Calculated properties

| Crystal | Symmetry | System | Functional | Result |
|---|---|---|---|---|
| Au₂In | I4/mmm, #139 | constrained to the Au₂Al lattice | DFT (PBEsol) | DOS near E_F (about ±0.2 eV) 0.235 states/eV per atom; average electron speed at the Fermi level 12.38 10⁵ m/s |
| D022 TaAl3 | I4/mmm | +1% biaxial strain in the (001) plane | HSE06 hybrid DFT | DOS near E_F (about ±0.2 eV) 0.108 states/eV per atom; E(ε) − E(0) 3.361 meV atom⁻¹; mean in-plane stress σ_∥ (positive = tensile) 3.354 GPa |